DFT results

orthorhombic antipolar ZrO$_2$ (space group No. 61, Pbca) containing germanium on 6.25% of its cation sites (lattice-matched to the polar phase's (111) plane under 0% biaxial strain, own minimum-energy orientation, cation disorder from a single Zr$_{30}$Ge$_2$O$_{64}$ SQS) was studied in r2SCAN+rVV10, where its effective number of nearest neighbors of Ge equals 5.3, its average bond length of Ge equals 1.917 Å, its effective number of nearest neighbors of Zr equals 6.8, its average bond length of Zr equals 2.151 Å, its effective number of nearest neighbors of O equals 3.3 and its average bond length of O equals 2.129 Å.